Calculated properties

Os2SrRb2O7 (space group I4/mmm, tetragonal) by r²SCAN -> nearest-neighbour bond length d(Os–O) 1.86 Å, nearest-neighbour bond length d(Sr–O) 2.73 Å, nearest-neighbour bond length d(Rb–O) 2.79 Å
Na3B6O10Br (space group Pnma) by r²SCAN -> nearest-neighbour bond length d(B–O) 1.36 Å, nearest-neighbour bond length d(Na–O) 2.33 Å, nearest-neighbour bond length d(Na–Br) 2.97 Å